{"formula": "one Ir atom on defective free-standing monolayer 1H-MoS2 (a single V_S in the upper face) under 6% biaxial tension", "case": "where it lands from above", "xc": "r²SCAN+rVV10", "remark": "this method missed its lab check", "out-of-plane position relative to the sheet centre plane [Å]": 1.55}
{"formula": "the aqueous oxidation of the Si-Si bond of Si(SiH3)(OH)F-SiH3 (a cluster model of silicon) by peracetic acid", "case": "3 further explicit waters, etchant at 1 mol/L, multistep oxidation", "xc": "ωB97M-V/C-PCM//B3LYP-D4", "remark": "this method missed its lab check", "Gibbs energy change ΔG for forming the prereaction complex from the separated reactants at 25 °C [kJ mol⁻¹]": 23.3, "Gibbs energy of activation for TS1 measured from the separated reactants (Si-O formation and H transfer, 25 °C) [kJ mol⁻¹]": 55.7, "relative Gibbs energy of the intermediate adduct (25 °C, separated reactants taken as zero) [kJ mol⁻¹]": 57.9, "ΔG‡ of TS2 measured from the separated reactants at 25 °C (Si–O formation with Si–Si and O–O scission) [kJ mol⁻¹]": 74.8, "free energy of the product complex with respect to the isolated reactants at 25 °C [kJ mol⁻¹]": -531.2}